tetragonal CdY2Ag (P4/mmm), +2.4% (001) biaxial strain by r2SCAN -> wavenumber of the lowest-lying optical phonon at the Brillouin zone centre (negative if imaginary) 71.66 cm-1
tetragonal In2Al3Sb5 (I-4m2), pressurized to 1 GPa by CAM-B3LYP -> theoretical minimum direct energy gap 3.812 eV
orthorhombic Hf2V2CN3 (Cmmm) by PBEsol -> wavenumber of the lowest-lying optical phonon at the Brillouin zone centre (negative if imaginary) 111.4 cm-1, λ 0.613, electronic mean free path ℓ at 300 K 3.369 nm
monoclinic Cs2KCo3Se6 (C2/m), +2.4% (100) biaxial strain, out-of-plane dimension fixed by PBEsol -> wavenumber of the lowest-lying optical phonon at the Brillouin zone centre (negative if imaginary) 35.04 cm-1
orthorhombic AlB2P2As (Imm2), +0.5% (100) biaxial strain by PBEsol -> wavenumber of the lowest-lying optical phonon at the Brillouin zone centre (negative if imaginary) 109.0 cm-1
triclinic NaAlP2Se4S2 (P1) by r²SCAN+D3(BJ) -> CBM effective mass 0.42 m0
rhombohedral BaLa2SnO6 (R3) by PBEsol -> theoretical minimum direct energy gap 3.435 eV
antiperovskite La3InO (Pm-3m), +0.75% uniaxial strain along [110] by HSE06 -> cell volume per atom 26 Å³/atom